Simulation summary

We ran TASK on an O vacancy near the interface of a-Al₂O₃ on ML WSe₂ (5.8 Å from interface 1 in a-Al₂O₃, coordinated by 4 Al) (remark: one site in one model; a metastable level in HSE06; the same calculation in HSE06 missed its lab check) and found that its E_t − E_V (+1/0, ML WSe₂) is 1.17 eV.

We ran r2SCAN+rVV10 on an O vacancy near the interface of a-HfO₂ on ML WSe₂ (6.3 Å from interface 1 in a-HfO₂, coordinated by 3 Hf) (remark: one site in one model; one charge is only metastable; the glass itself may hold the carrier; the same calculation in HSE06 missed its lab check) and found that its E_t − E_V (+1/0, ML WSe₂) is 1.88 eV.

When V_N+F near the h-BN/1L-WSe₂ interface (1.9 Å into the h-BN from interface 1) is calculated with TASK (remark: one site in one model; one charge is only metastable; includes a wider rearrangement of the stack; its depth differs with its charge; the same calculation in HSE06 missed its lab check), the E_t − E_V (+2/0, ML WSe₂) is -0.09 eV and the E_t − E_V (+1/0, ML WSe₂) is -0.59 eV.